DFT results

Within r²SCAN, Rh5AgGa4 (P4/mmm) is found to have a permittivity at 633 nm (ε1) of 0.10 and a permittivity at 633 nm (ε2) of 17.